First-principles data

We ran vdW-DF-cx on HfZrC2 in P4/mmm (remark: doubtful: it includes the strain energy of another functional's geometry) and found that its energy of mixing ΔE_mix (reference states: ZrC and HfC, both in space group Fm-3m) is 3.001 meV atom⁻¹.